Calculated properties

Task: estimate the r²SCAN result for a Ga atom (bonded to 4 O; 3.12 Å from the defect) at an O vacancy (charge +2; the missing O was bonded to 2 In and 1 Zn; nearest metals In at 2.0 Å, In at 2.1 Å, Zn at 2.3 Å, Ga at 3.1 Å and Zn at 3.2 Å) in reduced-density amorphous InGaZnO4 (ρ = 5.24 g cm⁻³) (remark: such values missed their lab check; a learned potential made the glass; includes a lasting rearrangement of the glass).
Answer: ⁷¹Ga quadrupolar coupling constant C_Q 27.2 MHz and asymmetry parameter η of the electric field gradient tensor 0.62